First-principles data

Task: estimate the PBEsol result for a (010)-oriented surface of indium aluminum oxide (InAlO$_3$) [Cc] (9.1 Å thick) (remark: doubtful: the cells may differ in a second way, such as a distortion that only some of them made, so their differences needn't come from the stated change).
Answer: film thickness measured between the outermost atomic centers 8.083 Å

Q: What does PBEsol give for the (10$\bar{1}$0) Li$_2$HCl surface [R$\bar{3}$m] (6.7 Å thick)?
A: The film thickness measured between the outermost atomic centers is 5.621 Å and the shortest interatomic contact is 1.772 Å.

Q: What does PBEsol give for the (110) surface of YbH2 [Pnma] (8.9 Å film)?
A: The film thickness measured between the outermost atomic centers is 8.695 Å and the shortest interatomic contact is 2.127 Å.

Task: estimate the PBEsol result for the (010) surface of monoclinic NaOH [P21/m] (8.4 Å film).
Answer: film thickness measured between the outermost atomic centers 7.895 Å and shortest interatomic contact 0.980 Å

Q: What does PBEsol give for the (100) In$_2$GaNSb$_2$ surface [I$\bar{4}$m2] (6.1 Å thick) (remark: doubtful: the cell's symmetry or starting geometry may have kept it from a lower structure)?
A: The film thickness measured between the outermost atomic centers is 5.101 Å.

Q: What does r2SCAN give for a (110)-oriented surface of nickel hydride (NiH) [Fm$\bar{3}$m] (3.9 Å thick)?
A: The film thickness measured between the outermost atomic centers is 2.398 Å and the shortest interatomic contact is 1.767 Å.

Task: estimate the PBEsol result for the (001) B1 RbH surface (11.9 Å thick).
Answer: film thickness measured between the outermost atomic centers 8.885 Å

Task: estimate the PBE result for the (0001) PrH$_3$O$_3$ surface [P6$_3$/m] (3.7 Å thick).
Answer: film thickness measured between the outermost atomic centers 4.120 Å and shortest interatomic contact 0.969 Å